Calculated properties

| crystal | symmetry | system | theory | remark | surface energy γ [J m-2] |
|---|---|---|---|---|---|
| (001) Nb₄Ru₅Ir surface | P-1, no. 2 | slab thickness = 12.2 Å | r2SCAN | - | 2.81 |
| Sr2Au3Ga6 | P-62m | (10-10) surface, 20.3 Å film | HSE06 | doubtful: it includes the strain energy of another functional's geometry | 0.84 |
| (100) Sr₃Al₂Sn₂ surface | Immm, no. 71 | slab thickness = 11.1 Å | PBEsol | - | 0.92 |
| Y2HfN3 | P-3m1 | (10-10) surface, 8.6 Å film | BEEF-vdW | doubtful: it includes the strain energy of another functional's geometry | 2.23 |
| (001) Zr₂BN surface | Cmcm, no. 63 | slab thickness = 4.8 Å | HSE06 | doubtful: it includes the strain energy of another functional's geometry | 2.66 |
| (100) Ga₃Al₂P₄Sb surface | Imm2, no. 44 | slab thickness = 7.9 Å | HSE06 | - | 0.76 |
| Sc2As | P4/nmm | (101) surface, 13.9 Å film | PET-OMAD-S (machine-learned potential) | - | 1.41 |
| (110) PdAuIn₂ surface | P4/mmm, no. 123 | slab thickness = 7.0 Å | LDA | doubtful: it includes the strain energy of another functional's geometry | 0.99 |
| (010) IrCo₂Cu₂Al₅ surface | C2/m, no. 12 | slab thickness = 4.0 Å | SevenNet-0 (machine-learned potential) | - | 1.53 |
| (010) Pd₃CuGa₂ surface | Ibam, no. 72 | slab thickness = 6.6 Å | HSE12s | doubtful: it includes the strain energy of another functional's geometry | 1.06 |
| (010) Ba₂CaWO₆ surface | C2/m, no. 12 | slab thickness = 11.8 Å | r2SCAN | - | 1.08 |
| Nb2CuC | P63/mmc | (11-20) surface, 4.7 Å film | PET-OMat-S (machine-learned potential) | - | 2.30 |
| (10-10) Sr₂Ni₃ surface | P-3m1, no. 164 | slab thickness = 10.5 Å | WC | doubtful: the cells may be in different spin or electronic states, so their differences needn't come from the stated change | 1.57 |
| (100) ZrMnPt₂ surface | I-4m2, no. 119 | slab thickness = 5.9 Å | HSE06 | doubtful: it includes the strain energy of another functional's geometry | 2.21 |
| (11-20) RhCo₃Ni₂ surface | P3m1, no. 156 | slab thickness = 3.8 Å | PBEsol | - | 2.75 |
| NbRuP | Pnma | (001) surface, 14.3 Å film | LDA | doubtful: it includes the strain energy of another functional's geometry | 3.17 |
| (101) Sc₂BiO₂ surface | I4/mmm, no. 139 | slab thickness = 3.5 Å | HSE06 | doubtful: it includes the strain energy of another functional's geometry | 0.79 |
| (100) PdTe₅ surface | P2/m, no. 10 | slab thickness = 15.3 Å | PBEsol | - | 0.36 |
| Fr2TeS2 | Cmc21 | (110) surface, 12.8 Å film | HSE06 | - | 0.13 |
| (101) V₂Sn surface | I4/mmm, no. 139 | slab thickness = 12.1 Å | r2SCAN | - | 2.04 |
| (110) TaCo surface | Cmcm, no. 63 | slab thickness = 12.7 Å | PET-OMAD-S (machine-learned potential) | - | 2.64 |
| (0001) MgCoO₃ surface | R-3, no. 148 | slab thickness = 4.5 Å | r2SCAN+rVV10 | doubtful: it includes the strain energy of another functional's geometry | 1.39 |
| Fe3Ga2 | R-3m | (10-11) surface, 6.7 Å film | HSE12 | doubtful: it includes the strain energy of another functional's geometry | 1.15 |
| (100) YbNi₂B₂C surface | I4/mmm, no. 139 | slab thickness = 5.2 Å | r2SCAN | - | 2.29 |
| (101) Ti₅ZnSb₂ surface | I4/mcm, no. 140 | slab thickness = 6.9 Å | LDA | doubtful: it includes the strain energy of another functional's geometry | 2.01 |
| (100) Au₂Ag surface | Pnma, no. 62 | slab thickness = 8.7 Å | PBEsol | - | 1.26 |
| (010) Ti₂HfMoC₄ surface | C2/m, no. 12 | slab thickness = 6.2 Å | r2SCAN | - | 3.28 |
| (101) MoRh₃Zn₂ surface | P4/mmm, no. 123 | slab thickness = 5.4 Å | WC | doubtful: it includes the strain energy of another functional's geometry | 2.40 |
| (110) RuPtZnAl surface | F-43m, no. 216 | slab thickness = 17.0 Å | LDA | doubtful: it includes the strain energy of another functional's geometry | 2.31 |
| (101) LaRhSb₂ surface | P4/nmm, no. 129 | slab thickness = 12.0 Å | r2SCAN+D3(BJ) | - | 0.94 |
| (101) Mg₂TiAu₃ surface | P4/mmm, no. 123 | slab thickness = 12.0 Å | PET-OMat-S (machine-learned potential) | - | 1.15 |
| (11-20) Sc₃Sb₂S surface | P-3m1, no. 164 | slab thickness = 5.9 Å | PBEsol | - | 1.11 |